Simulation summary

Within r2SCAN+rVV10, B$_2$H$_6$/monolayer MoS$_2$, freestanding (non-dissociative adsorption, θ = 0.72 nm⁻²) is found to have a shortest nonbonded distance from adsorbate H to surface S of 2.95 Å and a largest change in B-H bond length on adsorption of 0.003 Å.